Calculated properties

1. zinc-blende GaAs [No. 216], arsenic–sulfur complex (As_Ga–S_As), defect charge +1, point group C3v: DFT-r2SCAN ⟨d(S–Ga)⟩ (defect S, 3 neighbors, 64-site cell, 1 k-point) 2.355 Å, net spin magnetic moment 0 μ_B